* quartz (SiO₂) (P3₂21, no. 154), defect pair of a Ga dopant on a Si site and a Ga dopant on a Si site (Ga_Si–Ga_Si), charge -1, spin 1/2, about C1 symmetry, nucleus: Si with 4 O at 1.58 to 1.63 Å, 3.62 Å from the atom with the most spin: r2SCAN on HSE06 geometries (remark: the isotropic part lacks core polarization) isotropic hyperfine constant a(²⁹Si) 1.82 MHz, ²⁹Si anisotropic HFCC A_aniso (A∥ = A_iso + 2A_aniso) -0.31 MHz
* A-La₂O₃, defect pair of an Y dopant on a La site and the O vacancy (Y_La–V_O), q = -1, S = 1/2, 6-fold coordinated O site with a mean La–O distance of 2.73 Å, approximate C1 symmetry: hybrid DFT (HSE06) (remark: this charge is never the stable one; the defect's images may have set the spin's place) spin population summed over all La atoms 0.44 electrons, spin population summed over all O atoms 0.48 electrons, spin population summed over all Y atoms 0.08 electrons
* tetragonal polymorph of HfO₂ (P42/nmc) with 6.25% of its cation sites taken by La and 6.25% by Nb, εxx = εyy = -2% referred to the polar phase's (001) plane, this phase's own lowest-energy orientation, one SQS realization, Hf₂₈La₂Nb₂O₆₄: r2SCAN+rVV10 (remark: the tetragonal cell is distorted, and is tetragonal only on average) average in-plane normal stress, (σ1 + σ2)/2, tension positive -4.9 GPa
* fluorinated α-Al2O3(0001), with 15.3 bridging F per nm², recoil ejection of F from the surface, kick 50° from the outward normal at a random open azimuth to the F atom, which has 2 F-Al bonds to the surface and is outermost, 1.37 nm² cell at 0 K: DFT (r2SCAN) (remark: not checked against measurements) vertical dissociation energy for removing a neutral fluorine atom at fixed geometry 7.85 eV